tetragonal BTO
functional: DFT-HSE06
calculated direct gap Eg^dir: 3.69 eV
measured: smallest direct gap = 3.05 eV (298 K, optical absorption)

FeTe₆O₁₃ (R3̄)
functional: r²SCAN+U
calculated direct gap Eg^dir: 2.15 eV
calculated E_gap with SO coupling: 2.09 eV